First-principles data

GLLB-SC run on Hf3S4Se2, ultrathin sheet finished: directional harmonic mean hole mass ⟨1/m_h*⟩⁻¹ = 0.264 m_0